{"formula": "Ta4V2C3", "sg": "P3m1", "case": "substitutional hafnium on the tantalum site (Hf(Ta)) (site 3 of 4), substitution level 1/16", "xc": "DFT-HSE06", "density of states within about 0.4 eV of the Fermi energy [states/eV per atom]": 0.258}
{"formula": "ScTaAl4", "sg": "F-43m", "case": "substitutional lanthanum on the scandium site (La(Sc)), substitution level 1/4", "xc": "DFT-PBEsol", "density of states within about 0.4 eV of the Fermi energy [states/eV per atom]": 0.365}
{"formula": "Hf3TiBi4", "sg": "Pmmn", "case": "neutral bismuth-on-titanium antisite defect (Bi(Ti)), 32-atom supercell", "xc": "r2SCAN+D3(BJ)", "density of states within about 0.4 eV of the Fermi energy [states/eV per atom]": 0.620}
{"formula": "MoN", "sg": "P63/mmc", "case": "substitutional lutetium on the molybdenum site (Lu(Mo)) (site 1 of 2), substitution level 1/16", "xc": "OFR2", "density of states within about 0.4 eV of the Fermi energy [states/eV per atom]": 0.406}
{"formula": "Hf3Pd2Al7", "sg": "C2/m", "xc": "DFT-r2SCAN", "density of states within about 0.4 eV of the Fermi energy [states/eV per atom]": 0.272}
{"formula": "Sr6IrPt", "sg": "P-31c", "case": "neutral Pt-on-Ir antisite, 32-atom cell", "xc": "SCAN+rVV10", "density of states within about 0.4 eV of the Fermi energy [states/eV per atom]": 0.592}
{"formula": "CaMg11Pd", "sg": "P-1", "case": "neutral palladium-on-magnesium antisite defect (Pd(Mg)) (next to 2 Ca, 9 Mg and 1 Pd), 26-atom supercell", "xc": "DFT-r2SCAN", "density of states within about 0.4 eV of the Fermi energy [states/eV per atom]": 0.453}
{"formula": "Mg4Ta3TiN8", "sg": "R-3m", "xc": "OFR2", "density of states within about 0.4 eV of the Fermi energy [states/eV per atom]": 0.279}